DFT results

Calculations on a scandium atom occupying a germanium lattice site in rutile germania (P42/mnm) (charge 0, spin 1/2, about Cs symmetry, nucleus: Ge with 6 O at 1.88 to 1.91 Å, 4.32 Å from the atom with the most spin, mean of 2 alike) with r2SCAN on HSE06 geometries (remark: the isotropic part lacks core polarization) yield an isotropic ⁷³Ge hyperfine coupling a of 1.84 MHz and an axial ⁷³Ge hyperfine coupling b (A∥ = a + 2b) of -0.02 MHz.

With HSE06, we obtain for the sulfur–vacancy pair in diamond-cubic germanium (Fd-3m) (at the measured lattice, charge +1, spin 1/2, about Cs symmetry, nucleus: Ge with 4 Ge at 2.44 to 2.48 Å, 5.85 Å from the atom with the most spin, mean of 2 alike) (remark: probably depends on the cell's size; sensitive to the k-mesh; rough, as it's sensitive to the k-mesh; the isotropic part lacks core polarization) an isotropic ⁷³Ge hyperfine coupling a of -10.6 MHz and an axial ⁷³Ge hyperfine coupling b (A∥ = a + 2b) of -2.27 MHz.